Simulation summary

r2SCAN, with HSE06's ε∞ predicts that trigonal SrRhTeO6 (P312) has a top of the phonon spectrum at Γ with the LO–TO correction applied of 696 1/cm.

r2SCAN+U, with HSE06's ε∞ gives triclinic NiAsO3 (P1) a top of the phonon spectrum at Γ with the LO–TO correction applied of 918 1/cm.

r2SCAN, with HSE06's ε∞ gives rhombohedral Dy3CrO6 (R-3) a top of the phonon spectrum at Γ with the LO–TO correction applied of 657 1/cm.

r2SCAN+U, with HSE06's ε∞ gives SrNi2(AsO4)2 (R-3) a top of the phonon spectrum at Γ with the LO–TO correction applied of 926 1/cm.

r2SCAN, with HSE06's ε∞ predicts that PuNbO4 (C2/c) has a top of the phonon spectrum at Γ with the LO–TO correction applied of 823 1/cm.

r2SCAN, with PBEsol+U's ε∞ gives hexagonal Ba2CrNbO6 (P6_3/mmc) a top of the phonon spectrum at Γ with the LO–TO correction applied of 799 1/cm.

r2SCAN+U, with HSE06's ε∞ gives MgMnO3 ilmenite a top of the phonon spectrum at Γ with the LO–TO correction applied of 746 1/cm.

r2SCAN+rVV10, with HSE06's ε∞ gives monoclinic ferric arsenate a top of the phonon spectrum at Γ with the LO–TO correction applied of 987 1/cm.

r2SCAN+U, with HSE06's ε∞ gives Y2Cr2O7 pyrochlore a top of the phonon spectrum at Γ with the LO–TO correction applied of 746 1/cm.

r2SCAN+U, with HSE06's ε∞ gives monoclinic Sr7Cu16FeO24 (Cm) a top of the phonon spectrum at Γ with the LO–TO correction applied of 693 1/cm.